{"compound": "gaseous Ta(NtBu)(NEt2)", "system": "name: (tert-butylimido)(diethylamido)tantalum", "method": "binary-encounter-Bethe (BEB) theory on G0W0 levels//ωB97X-D3(BJ)", "remark": "not checked against measurements", "total electron ionization (EI) cross-section maximum [Å²]": 35.3, "position of the maximum in the electron ionisation cross-section [eV]": 68}
{"compound": "gaseous InMe3(py)", "system": "name: trimethyl(pyridine)indium", "method": "binary-encounter-Bethe (BEB) theory on G0W0 levels//ωB97X-D3(BJ)", "remark": "this method missed its lab check", "total electron ionization (EI) cross-section maximum [Å²]": 28.4}
{"compound": "gaseous HfOI", "system": "name: iodooxohafnium", "method": "binary-encounter-Bethe (BEB) theory on G0W0 levels//ωB97X-D3(BJ)", "remark": "not checked against measurements", "total electron ionization (EI) cross-section maximum [Å²]": 12.2, "position of the maximum in the electron ionisation cross-section [eV]": 60}
{"compound": "gaseous AlH(NH3)", "system": "name: amminehydridoaluminium", "method": "binary-encounter-Bethe (BEB) theory on Hartree-Fock orbitals with an ωB97M-V threshold", "remark": "this method missed its lab check", "total electron ionization (EI) cross-section maximum [Å²]": 8.20}
{"compound": "gaseous Mg(iPr-amd)2", "system": "name: bis(N,N'-diisopropylacetamidinato)magnesium", "method": "binary-encounter-Bethe (BEB) theory on G0W0 levels//ωB97X-D3(BJ)", "remark": "this method missed its lab check", "total electron ionization (EI) cross-section maximum [Å²]": 58.6}
{"compound": "gaseous Y(iPr-fmd)", "system": "name: (N,N'-diisopropylformamidinato)yttrium", "method": "binary-encounter-Bethe (BEB) theory on G0W0 levels//ωB97X-D3(BJ)", "remark": "not checked against measurements", "total electron ionization (EI) cross-section maximum [Å²]": 31.0, "position of the maximum in the electron ionisation cross-section [eV]": 66}
{"compound": "gaseous AlCl2(NC4H8)", "system": "name: dichloro(pyrrolidino)aluminium", "method": "binary-encounter-Bethe (BEB) theory on Hartree-Fock orbitals with an ωB97M-V threshold", "remark": "this method missed its lab check", "total electron ionization (EI) cross-section maximum [Å²]": 20.2}
{"compound": "gaseous RuI(CO)4", "system": "name: tetracarbonyliodoruthenium", "method": "binary-encounter-Bethe (BEB) theory on G0W0 levels//ωB97X-D3(BJ)", "remark": "not checked against measurements", "total electron ionization (EI) cross-section maximum [Å²]": 22.7, "position of the maximum in the electron ionisation cross-section [eV]": 78}
{"compound": "gaseous AlBr3(C2H4)", "system": "name: tribromo(ethylene)aluminium", "method": "binary-encounter-Bethe (BEB) theory on G0W0 levels//ωB97X-D3(BJ)", "remark": "this method missed its lab check", "total electron ionization (EI) cross-section maximum [Å²]": 20.9}
{"compound": "gaseous GeH2(NCMe)", "system": "name: (acetonitrile)dihydridogermanium", "method": "binary-encounter-Bethe (BEB) theory on Hartree-Fock orbitals with an ωB97M-V threshold", "remark": "this method missed its lab check", "total electron ionization (EI) cross-section maximum [Å²]": 11.0}
{"compound": "gaseous In(hmds)", "system": "name: (bis(trimethylsilyl)amido)indium", "method": "binary-encounter-Bethe (BEB) theory on Hartree-Fock orbitals with an ωB97M-V threshold", "remark": "this method missed its lab check", "total electron ionization (EI) cross-section maximum [Å²]": 29.4}
{"compound": "gaseous GaCl2(NHtBu)", "system": "name: (tert-butylamido)dichlorogallium", "method": "binary-encounter-Bethe (BEB) theory on G0W0 levels//ωB97X-D3(BJ)", "remark": "this method missed its lab check", "total electron ionization (EI) cross-section maximum [Å²]": 23.0}
{"compound": "gaseous GaH2(OEt)", "system": "name: ethoxodihydridogallium", "method": "binary-encounter-Bethe (BEB) theory on Hartree-Fock orbitals with an ωB97M-V threshold", "remark": "this method missed its lab check", "total electron ionization (EI) cross-section maximum [Å²]": 10.5}
{"compound": "gaseous Mg(OiPr)2", "system": "name: diisopropoxomagnesium", "method": "binary-encounter-Bethe (BEB) theory on G0W0 levels//ωB97X-D3(BJ)", "remark": "this method missed its lab check", "total electron ionization (EI) cross-section maximum [Å²]": 24.3}
{"compound": "gaseous SeEt2", "system": "name: diethylselenium", "method": "binary-encounter-Bethe (BEB) theory on G0W0 levels//ωB97X-D3(BJ)", "remark": "this method missed its lab check", "total electron ionization (EI) cross-section maximum [Å²]": 17.0}
{"compound": "gaseous Rh(MeCp)(C2H4)2", "system": "name: bis(ethylene)(methylcyclopentadienyl)rhodium", "method": "binary-encounter-Bethe (BEB) theory on G0W0 levels//ωB97X-D3(BJ)", "remark": "not checked against measurements", "total electron ionization (EI) cross-section maximum [Å²]": 34.8, "position of the maximum in the electron ionisation cross-section [eV]": 71}
{"compound": "gaseous [TaF5]2", "system": "name: tantalum pentafluoride dimer", "method": "binary-encounter-Bethe (BEB) theory on G0W0 levels//ωB97X-D3(BJ)", "remark": "not checked against measurements", "total electron ionization (EI) cross-section maximum [Å²]": 18.3, "position of the maximum in the electron ionisation cross-section [eV]": 120}
{"compound": "gaseous SOF", "system": "name: fluorooxosulfur", "method": "binary-encounter-Bethe (BEB) theory on Hartree-Fock orbitals with an ωB97M-V threshold", "remark": "this method missed its lab check", "total electron ionization (EI) cross-section maximum [Å²]": 4.88}
{"compound": "gaseous AlCl3(PH3)", "system": "name: trichloro(phosphine)aluminium", "method": "binary-encounter-Bethe (BEB) theory on G0W0 levels//ωB97X-D3(BJ)", "remark": "this method missed its lab check", "total electron ionization (EI) cross-section maximum [Å²]": 17.8}
{"compound": "gaseous Mn(EtCp)(OH)", "system": "name: (ethylcyclopentadienyl)(hydroxo)manganese", "method": "binary-encounter-Bethe (BEB) theory on G0W0 levels//ωB97X-D3(BJ)", "remark": "not checked against measurements", "total electron ionization (EI) cross-section maximum [Å²]": 23.3, "position of the maximum in the electron ionisation cross-section [eV]": 78}